First-principles data

formula  system  theory  remark  contact hyperfine parameter for O-17 [MHz]  principal ¹⁷O hyperfine coupling constant of smallest magnitude [MHz]  principal ¹⁷O HFCC (middle in magnitude) [MHz]  ¹⁷O hyperfine tensor eigenvalue of greatest magnitude [MHz]
amorphous InGaZnO4 (cooled at 270 K/ps)  O atom (neighbours Ga at 1.88 Å (which has 4 O), Zn at 1.99 Å (4 O), Zn at 2.00 Å (4 O), In at 2.48 Å (5 O); 2.78 Å from the defect) at an O vacancy (charge +1; the missing O was bonded to 2 In and 2 Zn; nearest metals Zn at 1.8 Å, In at 2.0 Å, Zn at 2.1 Å, In at 2.4 Å and Ga at 3.4 Å)  LAK on r2SCAN geometries  not checked against measurements; a learned potential made the glass; it may ionize in a larger cell; this form is never the stable one in HSE06  -82.0  -76.0  -76.0  -95.0